formula, symmetry, case, functional, workfunction [eV]
CaRh₂Si₂(100) surface, #139, thickness t = 4.0 Å, r2SCAN+SOC, 4.1
Au₂SnBi(100) surface, #59, thickness t = 11.0 Å, vdW-DF3-opt1, 4.5